Simulation summary

tetragonal barium ferroniobate (space group P4/mmm), (001) in-plane biaxial strain of +0.8% / DFT-PBEsol / lattice strain Δd/d_0 of the (001) planes -0.778 %
HfSeTe, 2D slab, strained +3% along both in-plane axes / DFT (r2SCAN) / mean in-plane stress (σ_xx + σ_yy)/2 (negative in compression) 2.135 N/m